Computed values

Na single atom + V_Se(top) in free-standing 1T-PtSe$_2$ monolayer / HSE06+rVV10 on r2SCAN+rVV10 geometries (remark: not checked against measurements) / energy barrier for penetration through the sheet from above, measured from the landing site: 2.82 eV / penetration barrier from below, relative to the landing site: 2.51 eV
one Li atom on free-standing monolayer h-BN with an isolated B vacancy, rim-substituted by 3 O atoms, adsorbed state, relaxed / r2SCAN+rVV10 (remark: this method missed its lab check) / out-of-plane distance from the center plane of the sheet: 1.20 Å
indium nitride, Sb substituting for In, charge state +2 / DFT-PBEsol / Sb–N distance to the 4 nearest N neighbors: 2.04 Å
a free-standing (100) film of 8 cation layers cut from body-centred tetragonal (P42/mnm) ZnO, indexed on a 5.5 × 5.5 × 3.3 Å cell, bare / one-shot HSE06 on r2SCAN+rVV10 orbitals and geometries (remark: not checked against measurements; the k-mesh can miss a band edge) / ionization energy averaged over both surfaces: 6.95 eV / electron affinity E$_{vac}$ − E$_C$ (avg. of both sides): 4.42 eV / calculated band gap (counting any surface states): 2.53 eV
free sheet of graphene, one impact of a neutral 25 eV Ar atom, 0° off-normal, 0 K slab, initial line of flight 1.10 and 1.11 Å from two C atoms of the top layer, depth z positive into the slab from the outermost host atom / r2SCAN molecular dynamics (remark: one trajectory, not a mean) / kinetic energy of the target slab 72.3 fs into the simulation: 13.33 eV / kinetic energy of the target slab 95.7 fs into the simulation: 10.87 eV / kinetic energy of the target slab 137.3 fs into the simulation: 13.48 eV
interstitial O in amorphous In-Ga-Zn oxide (In:Ga:Zn = 3:1:2), at a site where it rests at charge 0 as a peroxide ion, with O bonded to In at 2.12 Å, In at 2.20 Å, and O bonded to Zn at 2.03 Å, In at 2.19 Å, In at 2.27 Å / DFT-HSE06 (remark: a learned potential made the glass; not checked against measurements, and a related check on crystals missed; one site in one model) / (0/2-) charge transition level above the VBM: 1.49 eV
clean Si(111)-2×2 with adatoms, band of the symmetric Si-H stretch of SiH2 bonded to two Si (one mode per cell) at the reacting site after the step Si2H6(g) → Si2H5* + H* (at an adatom and the nearest rest atom (bare Si and bare Si)), 1.5 nm² surface cell / DFT-PBEsol (remark: not checked against measurements; the product may have lower forms) / infrared intensity per cell for polarization perpendicular to the surface: 2.4 km/mol
hydroxylated m-ZrO$_2$($\bar{1}$11) with 4.5 bridging OH/nm², band of the bend of OH bonded to two Zr (the highest in wavenumber of 4 such; one mode per cell) at the reacting site after the step O-H* + MoO2Cl2 → O-MoO2Cl* + HCl, 1.3 nm² surface cell / r2SCAN+rVV10 (remark: not checked against measurements; the product may have lower forms) / infrared intensity per cell for polarization perpendicular to the surface: 0.0 km/mol
gaseous Zr(CH2Ph)Cl3, name: (benzyl)trichlorozirconium / ωB97M-V without VV10//ωB97X-D3(BJ) (remark: not checked against measurements) / static isotropic electronic polarizability α$_{iso}$: 24.2 Å^3
ZrSi (space group Cmcm) / RPBE + defect scattering theory (remark: not checked against measurements; this defect holds the excess only above a site fraction of about 7e-11 at 400 °C) / dilute-limit defect resistivity per 1 at.% Si excess, compensated by off-center Si substituting for Zr: 32.7 μΩ·cm
amorphous In-Ga-Zn-O (In:Ga:Zn = 2:2:1), In atom (bonded to 6 O at 2.10 to 2.50 Å), quenched, defect-free, sample ID 8 / LAK on r2SCAN geometries (remark: such values missed their lab check, which had only other elements; a learned potential made the glass) / ¹¹⁵In quadrupolar coupling constant C_Q: 185 MHz
a-InGaZnO$_4$ (cooling rate 270 K/ps), O atom (bonded to 2 In, 1 Ga and 1 Zn; 3.15 Å from the defect) at an O vacancy holding two H (charge +2; as one H on metal and a hydroxyl; the missing O was bonded to 2 In and 1 Ga; nearest metals Ga at 1.8 Å, In at 2.4 Å, Zn at 2.9 Å, In at 3.0 Å and In at 3.7 Å) / HSE06 on r2SCAN geometries (remark: such values missed their lab check; a learned potential made the glass; the sign means little, as η is near 1) / nuclear quadrupole coupling constant C_Q of ¹⁷O: 2.07 MHz